First-principles data

* erbium-doped zinc blende GaN, 4.17 at.% on the cation sublattice, stress-free, one quasi-random Ga46Er2N48 cell: PBEsol (remark: not checked against measurements) lattice constant a 4.526 Å
* reaction 6 Al(N(CH3)2)3(g) + 1/2 [ScI3]2(g) → Al3Sc(s) + 3 AlI(g) + 18 CH3NCH2(g) + 9 H2(g): optB88-vdW//rev-vdW-DF2 (remark: this method missed its lab check, putting depositions too far uphill) electronic reaction energy 31.29 eV, reaction free energy with each gas at 1 bar (200 °C) 11.05 eV, reaction free energy with each gas at 1 bar (300 °C) 7.53 eV, reaction free energy with each gas at 1 bar (400 °C) 3.98 eV
* a free-standing (001) film of 4 cation layers cut from polar orthorhombic (Pca21) ZrO2, polar axis c, 1×2 cell, with 1 × (O²⁻ added on the positive face and O²⁻ taken off on the negative face) per 53 Å² cell: r2SCAN on r2SCAN+rVV10 geometries (remark: not checked against measurements; it may have no barrier to the lower form; only metastable) surface energy (mean of both faces) 1.87 J/m², energy relative to the bulk monoclinic (P21/c) phase 829.6 meV per cation, vacuum level at the polarization's positive face minus that at its negative face -0.87 eV
* gas-phase ion-pair formation e⁻ + Ru(C6H6)(cod) → Ru(C6H6)⁻ + cod⁺ + e⁻, cod: 1,5-cyclooctadiene: B2GP-PLYP-D3(BJ)//ωB97X-D3(BJ) (remark: not checked against measurements) thermochemical threshold energy at 0 K 12.21 eV
* non-crystalline In-Zn oxide of metal composition In:Zn = 1:1, O atom (bonded to 4 In; 3.12 Å from the defect) at an O vacancy holding two H (charge +2; as one H on metal and a hydroxyl; the missing O was bonded to 4 In; nearest metals In at 2.0 Å, In at 2.1 Å, In at 2.4 Å, In at 2.6 Å and In at 3.5 Å): r²SCAN (remark: such values missed their lab check; a learned potential made the glass) quadrupole coupling C_Q of ¹⁷O 1.42 MHz, field-gradient asymmetry η 0.35
* unsupported 6-cation-layer HfO₂ (001) slab cleaved from the tetragonal P42/nmc phase, indexed on a 3.6 × 3.6 × 5.2 Å cell, with 1 × (O added as a peroxide) on each face per 25 Å² cell: r2SCAN+rVV10 (remark: not checked against measurements; it may have no barrier to the lower form; only metastable) surface energy (mean of both faces, relative to the crystal and free O2 at 0 K) 1.75 J/m², energy relative to the bulk monoclinic (P21/c) phase and free O2 at 0 K 589.4 meV per cation, energy change from the bare film (per O added as a peroxide, taking up O2, negative if favorable) -0.046 eV, energy above the lowest structure found for this film 27 meV per cation, magnitude of the difference between its faces' vacuum levels 0.11 eV, change in ionisation energy from the bare film (from the bulk band edge, mean of both faces) -0.07 eV
* second transition state in the aqueous cleavage of the Ge-Ge bond of GeH2(GeH3)-GeH3 (a cluster model of germanium) by HO2⁻ (keeping its O-O bond), 3 further explicit waters, etchant at 1 mol/L, direct path with no adduct; at this point: H transfer: ωB97M-V/SMD//B3LYP-D4 intrinsic atomic orbital charge on the central Ge 0.69 e, intrinsic atomic orbital charge on the leaving Ge -0.06 e
* amorphous Ta₂O₅ with 4.7 OH/nm², reaction O-H* + MoO2(acac)2 → O-MoO(OH)(acac)2* (MoO2(acac)2 = bis(acetylacetonato)dioxomolybdenum), 1.27 nm² cell, gas at 10 Pa: transition-state theory on HSE06-D3(BJ)//r2SCAN+rVV10 (remark: r2SCAN+rVV10 missed its lab check on sticking probabilities; one patch of a glass that a learned potential made; the product can fall back, so it assumes a further step that takes 1 s; the slab has a lower form; with estimated vibrations) log10 of the net rate per site in s⁻¹, ignoring competing reactions (150 °C) -13.8, log10 of the net rate per site in s⁻¹, ignoring competing reactions (250 °C) -11.2, log10 of the net rate per site in s⁻¹, ignoring competing reactions (350 °C) -10.8, log10 of the net rate per site in s⁻¹, ignoring competing reactions (450 °C) -11.8
* Ge_Sc defect in the topmost plane of the Sc-terminated (010) surface of ScSi, axes c < a < b: rev-vdW-DF2 (remark: this method missed its lab check on pure metals; run without spin, though it may be magnetic; reference state: run without spin, though it may be magnetic) segregation energy (from the like site 4.8 Å deep, negative if this site is favored) -1.19 eV
* amorphous In-Ga-Zn oxide (In:Ga:Zn = 10:1:1), O atom (bonded to 3 In; to 4 In without the defect; 3.72 Å from the defect) at interstitial H (charge -1; as a hydroxyl; nearest metals In at 2.6 Å, Ga at 2.7 Å, In at 2.7 Å, In at 3.1 Å and Zn at 3.2 Å): HSE06 on r2SCAN geometries (remark: such values missed their lab check; a learned potential made the glass; metals trap two of the electrons, and in HSE06 such forms are almost never as stable as charge +1; includes a lasting rearrangement of the glass; the sign means little, as η is near 1) quadrupole coupling C_Q of ¹⁷O 4.70 MHz
* low-cristobalite SiO₂ (101) facet terminated by single silanols at 4.9/nm², C atom (in C13H17HfO4; bonded to H, O and 2 C) of the adsorbed product of the step O-Hf(MeCp)2(OMe)* + O3 → O-Hf(MeCp)(OMe)(MeCpO3)* (earlier: Hf(MeCp)2Me(OMe) binds at O-H and loses Me as CH4), coverage 0.61 per nm²: HSE06 ΔSCF on r2SCAN+rVV10 geometries (remark: not checked against measurements; the product may have lower forms) core-level C 1s binding-energy shift (relative to C bonded to H, 2 C and Hf in gaseous Hf(MeCp)2Me(OMe), 1.42, 1.42 and 2.50 Å from its heavy neighbours) 2.09 eV
* As diffusion within the Σ5 symmetric tilt grain boundary with (310) boundary plane and [001] tilt axis in fcc Cu: RPBE (remark: the same calculation in r2SCAN missed its lab check) migration barrier of the pair of substitutional As and a vacancy on Cu sites (along [001]) 0.56 eV, migration barrier of the pair of substitutional As and a vacancy on Cu sites (along [1-30]) 0.82 eV, migration barrier of the As interstitial or interstitialcy (along [001]) 0.44 eV, migration barrier of the As interstitial or interstitialcy (along [1-30]) 0.74 eV